DFT results

Formula & System & Theory & Remark & Result \\
\hline
gaseous Si(CH2Ph)Cl3⁺ & doublet, cation of: (benzyl)trichlorosilane & ωB97X-D3(BJ) & - & ZPE correction 3.401 eV \\
gaseous BH2(NHMe)⁺ & doublet, cation of: (methylamino)borane & ωB97X-D3(BJ) & - & ZPE correction 1.989 eV \\
gaseous Mo(CO)2⁻ & doublet, anion of: dicarbonylmolybdenum & ωB97X-D3(BJ) & - & ZPE correction 0.423 eV; smallest harmonic wavenumber 99 cm⁻¹; highest harmonic frequency ω_max 1868 cm⁻¹ \\
gaseous InH2(OH) & name: dihydrido(hydroxo)indium & ωB97X-D3(BJ) & - & ZPE correction 0.684 eV; smallest harmonic wavenumber 392 cm⁻¹; highest harmonic frequency ω_max 3907 cm⁻¹ \\
gaseous Ir(EtCp)(CO) & name: carbonyl(ethylcyclopentadienyl)iridium & ωB97X-D3(BJ) & a ground state's spin is unsure & ZPE correction 4.072 eV \\
gaseous PtBr2(CO)2 & name: dibromodicarbonylplatinum & ωB97X-D3(BJ) & - & ZPE correction 0.515 eV; smallest harmonic wavenumber 64 cm⁻¹; highest harmonic frequency ω_max 2270 cm⁻¹ \\
gaseous AsI2⁺ & singlet, cation of: arsenic diiodide & ωB97X-D3(BJ) & - & ZPE correction 0.044 eV \\
gaseous Sn(NH2)3⁻ & singlet, anion of: triamidotin & ωB97X-D3(BJ) & - & ZPE correction 2.018 eV \\